Calculated properties

[GGA-PBEsol] α-cristobalite SiO2(101) surface with 4.9 single silanol groups per nm², band of the rock of CH3 bonded to Si (the highest in wavenumber of 3 such; 3 modes per cell) at the reacting site before the step O-SiMe3* + InMe3 → O-InMe2* + SiMe4 (earlier: SiMe3(NMe2) binds at O-H and loses NMe2 as HNMe2), lateral cell size 1.6 nm² (remark: such values missed their lab check in r2SCAN+rVV10): intensity-weighted band centre (harmonic) = 831 cm-1